Computed values

According to Boltzmann equation in PET-OMat, on a structure that the potential relaxed and DFT didn't, CrBeLuO4 (#62) (temperature: 300) (remark: without scattering by spins) has an average phonon thermal conductivity at 300 K from Boltzmann transport with an ML potential of 14.62 W/mK, a κ_L along the highest-κ_L direction (BTE, MLIP, 300 K) of 18.33 W/mK, a lattice contribution to the thermal conductivity at 300 K, minimized over direction (Boltzmann equation, ML interatomic potential) of 10.60 W/mK, a ratio of largest to smallest principal lattice thermal conductivity at 300 K from the phonon Boltzmann equation with a machine-learnt potential of 1.73, an average isotopically pure lattice thermal conductivity at 300 K (BTE, machine-learning potential) of 14.67 W/mK and a BTE-calculated a-axis lattice thermal conductivity κ_L at T = 300 K using a machine learning potential (MLP) of 14.91 W/mK.

At the Boltzmann equation in PET-MAD, on a structure that the potential relaxed and DFT didn't level, HgPtO3 (Pmma) (temperature: 300) shows an average phonon thermal conductivity at 300 K from Boltzmann transport with an ML potential of 17.08 W/mK, a κ_L along the highest-κ_L direction (BTE, MLIP, 300 K) of 26.73 W/mK, a lattice contribution to the thermal conductivity at 300 K, minimized over direction (Boltzmann equation, ML interatomic potential) of 7.31 W/mK, a ratio of largest to smallest principal lattice thermal conductivity at 300 K from the phonon Boltzmann equation with a machine-learnt potential of 3.66, an average isotopically pure lattice thermal conductivity at 300 K (BTE, machine-learning potential) of 17.25 W/mK and a mode-averaged relative phonon linewidth ⟨Γ/ω⟩ (MLFF + BTE, 300 K) of 1.03 %.

According to Boltzmann equation in PET-OMat, on a structure that the potential relaxed and DFT didn't, Mn5Nd3O14 (#8) (temperature: 300) has an average phonon thermal conductivity at 300 K from Boltzmann transport with an ML potential of 1.84 W/mK, a κ_L along the highest-κ_L direction (BTE, MLIP, 300 K) of 2.53 W/mK, a lattice contribution to the thermal conductivity at 300 K, minimized over direction (Boltzmann equation, ML interatomic potential) of 1.41 W/mK, a ratio of largest to smallest principal lattice thermal conductivity at 300 K from the phonon Boltzmann equation with a machine-learnt potential of 1.79, an average isotopically pure lattice thermal conductivity at 300 K (BTE, machine-learning potential) of 1.85 W/mK and a mode-averaged relative phonon linewidth ⟨Γ/ω⟩ (MLFF + BTE, 300 K) of 5.22 %.

At the Boltzmann equation in PET-MAD, on a structure that the potential relaxed and DFT didn't level, SnPd3O8 (#166) (temperature: 300) shows an average phonon thermal conductivity at 300 K from Boltzmann transport with an ML potential of 42.45 W/mK, a κ_L along the highest-κ_L direction (BTE, MLIP, 300 K) of 46.84 W/mK, a lattice contribution to the thermal conductivity at 300 K, minimized over direction (Boltzmann equation, ML interatomic potential) of 40.26 W/mK, a ratio of largest to smallest principal lattice thermal conductivity at 300 K from the phonon Boltzmann equation with a machine-learnt potential of 1.16, an average isotopically pure lattice thermal conductivity at 300 K (BTE, machine-learning potential) of 45.87 W/mK and a mode-averaged relative phonon linewidth ⟨Γ/ω⟩ (MLFF + BTE, 300 K) of 0.40 %.

According to Boltzmann equation in PET-OMat, on a structure that the potential relaxed and DFT didn't, VMg4O5 (#166) (temperature: 300) has an average phonon thermal conductivity at 300 K from Boltzmann transport with an ML potential of 18.40 W/mK, a κ_L along the highest-κ_L direction (BTE, MLIP, 300 K) of 20.21 W/mK, a lattice contribution to the thermal conductivity at 300 K, minimized over direction (Boltzmann equation, ML interatomic potential) of 14.77 W/mK, a ratio of largest to smallest principal lattice thermal conductivity at 300 K from the phonon Boltzmann equation with a machine-learnt potential of 1.37, an average isotopically pure lattice thermal conductivity at 300 K (BTE, machine-learning potential) of 20.00 W/mK and a relative weight of the four-phonon channel in the scattering of phonons that carry heat, from MLIP-based Boltzmann transport at 300 K of 11.4 %.

At the Boltzmann equation in PET-MAD, on a structure that the potential relaxed and DFT didn't level, langasite-type HfGa5La3O14 (temperature: 300) shows an average phonon thermal conductivity at 300 K from Boltzmann transport with an ML potential of 1.38 W/mK, a κ_L along the highest-κ_L direction (BTE, MLIP, 300 K) of 1.65 W/mK, a lattice contribution to the thermal conductivity at 300 K, minimized over direction (Boltzmann equation, ML interatomic potential) of 1.24 W/mK, a ratio of largest to smallest principal lattice thermal conductivity at 300 K from the phonon Boltzmann equation with a machine-learnt potential of 1.33, an average isotopically pure lattice thermal conductivity at 300 K (BTE, machine-learning potential) of 1.39 W/mK and a mode-averaged relative phonon linewidth ⟨Γ/ω⟩ (MLFF + BTE, 300 K) of 3.92 %.

At the Boltzmann equation in PET-MAD, on a structure that the potential relaxed and DFT didn't level, MgSi10C10 (P3m1) (temperature: 300) shows an average phonon thermal conductivity at 300 K from Boltzmann transport with an ML potential of 108.64 W/mK, an average isotopically pure lattice thermal conductivity at 300 K (BTE, machine-learning potential) of 124.54 W/mK, a mode-averaged relative phonon linewidth ⟨Γ/ω⟩ (MLFF + BTE, 300 K) of 0.24 %, an off-diagonal fraction κ_OD/κ_L at 300 K (phonon Boltzmann transport, MLFF) of 0.42 %, a relative weight of the four-phonon channel in the scattering of phonons that carry heat, from MLIP-based Boltzmann transport at 300 K of 4.3 % and a phonon mean free path at 50% cumulative lattice thermal conductivity at 300 K (BTE, machine-learning potential) of 104.7 nm.

At the Boltzmann equation in PET-MAD, on a structure that the potential relaxed and DFT didn't level, In2MgGeN4 (#121) (temperature: 300, grain: 20) shows an average phonon thermal conductivity at 300 K from Boltzmann transport with an ML potential of 58.26 W/mK, a κ_L along the highest-κ_L direction (BTE, MLIP, 300 K) of 60.43 W/mK, a lattice contribution to the thermal conductivity at 300 K, minimized over direction (Boltzmann equation, ML interatomic potential) of 53.91 W/mK, a ratio of largest to smallest principal lattice thermal conductivity at 300 K from the phonon Boltzmann equation with a machine-learnt potential of 1.12, an average isotopically pure lattice thermal conductivity at 300 K (BTE, machine-learning potential) of 60.60 W/mK and a mode-averaged relative phonon linewidth ⟨Γ/ω⟩ (MLFF + BTE, 300 K) of 0.40 %.

At the Boltzmann equation in PET-MAD, on a structure that the potential relaxed and DFT didn't level, YSiAsO6 (#149) (temperature: 300) shows an average phonon thermal conductivity at 300 K from Boltzmann transport with an ML potential of 16.05 W/mK, a κ_L along the highest-κ_L direction (BTE, MLIP, 300 K) of 17.05 W/mK, a lattice contribution to the thermal conductivity at 300 K, minimized over direction (Boltzmann equation, ML interatomic potential) of 14.05 W/mK, a ratio of largest to smallest principal lattice thermal conductivity at 300 K from the phonon Boltzmann equation with a machine-learnt potential of 1.21, an average isotopically pure lattice thermal conductivity at 300 K (BTE, machine-learning potential) of 16.08 W/mK and a mode-averaged relative phonon linewidth ⟨Γ/ω⟩ (MLFF + BTE, 300 K) of 0.91 %.

At the Boltzmann equation in PET-MAD, on a structure that the potential relaxed and DFT didn't level, NaGa2GeAs2P (R3m) (temperature: 300) shows an average phonon thermal conductivity at 300 K from Boltzmann transport with an ML potential of 5.76 W/mK, a κ_L along the highest-κ_L direction (BTE, MLIP, 300 K) of 7.89 W/mK, a lattice contribution to the thermal conductivity at 300 K, minimized over direction (Boltzmann equation, ML interatomic potential) of 1.48 W/mK, a ratio of largest to smallest principal lattice thermal conductivity at 300 K from the phonon Boltzmann equation with a machine-learnt potential of 5.33, an average isotopically pure lattice thermal conductivity at 300 K (BTE, machine-learning potential) of 5.86 W/mK and a mode-averaged relative phonon linewidth ⟨Γ/ω⟩ (MLFF + BTE, 300 K) of 1.26 %.

At the Boltzmann equation in PET-OMat, on a structure that the potential relaxed and DFT didn't level, VUB2O6 (#148) (temperature: 300, grain: 50) shows an average phonon thermal conductivity at 300 K from Boltzmann transport with an ML potential of 8.80 W/mK, a κ_L along the highest-κ_L direction (BTE, MLIP, 300 K) of 8.91 W/mK, a lattice contribution to the thermal conductivity at 300 K, minimized over direction (Boltzmann equation, ML interatomic potential) of 8.59 W/mK, a ratio of largest to smallest principal lattice thermal conductivity at 300 K from the phonon Boltzmann equation with a machine-learnt potential of 1.04, an average isotopically pure lattice thermal conductivity at 300 K (BTE, machine-learning potential) of 8.86 W/mK and a mode-averaged relative phonon linewidth ⟨Γ/ω⟩ (MLFF + BTE, 300 K) of 1.86 %.

According to Boltzmann equation in PET-OMat, on a structure that the potential relaxed and DFT didn't, Ni7GeO9 (#12) (temperature: 300) has an average phonon thermal conductivity at 300 K from Boltzmann transport with an ML potential of 13.22 W/mK, an average isotopically pure lattice thermal conductivity at 300 K (BTE, machine-learning potential) of 13.56 W/mK, a mode-averaged relative phonon linewidth ⟨Γ/ω⟩ (MLFF + BTE, 300 K) of 1.84 %, a relative weight of the four-phonon channel in the scattering of phonons that carry heat, from MLIP-based Boltzmann transport at 300 K of 5.2 % and a phonon mean free path at 50% cumulative lattice thermal conductivity at 300 K (BTE, machine-learning potential) of 55.5 nm.

At the Boltzmann equation in PET-OMat, on a structure that the potential relaxed and DFT didn't level, VPbBO4 (#62) (temperature: 300) shows an average phonon thermal conductivity at 300 K from Boltzmann transport with an ML potential of 3.37 W/mK, a κ_L along the highest-κ_L direction (BTE, MLIP, 300 K) of 3.78 W/mK, a lattice contribution to the thermal conductivity at 300 K, minimized over direction (Boltzmann equation, ML interatomic potential) of 2.75 W/mK, a ratio of largest to smallest principal lattice thermal conductivity at 300 K from the phonon Boltzmann equation with a machine-learnt potential of 1.37, an average isotopically pure lattice thermal conductivity at 300 K (BTE, machine-learning potential) of 3.41 W/mK and a mode-averaged relative phonon linewidth ⟨Γ/ω⟩ (MLFF + BTE, 300 K) of 2.05 %.

At the Boltzmann equation in PET-MAD, on a structure that the potential relaxed and DFT didn't level, Ga2ZnAg2Te5 (#5) (temperature: 300) shows an average phonon thermal conductivity at 300 K from Boltzmann transport with an ML potential of 2.37 W/mK, a κ_L along the highest-κ_L direction (BTE, MLIP, 300 K) of 2.65 W/mK, a lattice contribution to the thermal conductivity at 300 K, minimized over direction (Boltzmann equation, ML interatomic potential) of 2.13 W/mK, a ratio of largest to smallest principal lattice thermal conductivity at 300 K from the phonon Boltzmann equation with a machine-learnt potential of 1.24, an average isotopically pure lattice thermal conductivity at 300 K (BTE, machine-learning potential) of 2.39 W/mK and a mode-averaged relative phonon linewidth ⟨Γ/ω⟩ (MLFF + BTE, 300 K) of 2.35 %.

At the Boltzmann equation in PET-MAD, on a structure that the potential relaxed and DFT didn't level, Sn7TiO16 (#65) (temperature: 300) shows an average phonon thermal conductivity at 300 K from Boltzmann transport with an ML potential of 24.25 W/mK, a κ_L along the highest-κ_L direction (BTE, MLIP, 300 K) of 28.07 W/mK, a lattice contribution to the thermal conductivity at 300 K, minimized over direction (Boltzmann equation, ML interatomic potential) of 21.07 W/mK, a ratio of largest to smallest principal lattice thermal conductivity at 300 K from the phonon Boltzmann equation with a machine-learnt potential of 1.33, an average isotopically pure lattice thermal conductivity at 300 K (BTE, machine-learning potential) of 25.14 W/mK and a mode-averaged relative phonon linewidth ⟨Γ/ω⟩ (MLFF + BTE, 300 K) of 1.00 %.

According to Boltzmann equation in PET-MAD, on a structure that the potential relaxed and DFT didn't, CaAs2O6 (#162) (temperature: 300) has an average phonon thermal conductivity at 300 K from Boltzmann transport with an ML potential of 17.56 W/mK, a κ_L along the highest-κ_L direction (BTE, MLIP, 300 K) of 22.44 W/mK, a lattice contribution to the thermal conductivity at 300 K, minimized over direction (Boltzmann equation, ML interatomic potential) of 7.79 W/mK, a ratio of largest to smallest principal lattice thermal conductivity at 300 K from the phonon Boltzmann equation with a machine-learnt potential of 2.88, an average isotopically pure lattice thermal conductivity at 300 K (BTE, machine-learning potential) of 17.72 W/mK and a mode-averaged relative phonon linewidth ⟨Γ/ω⟩ (MLFF + BTE, 300 K) of 0.85 %.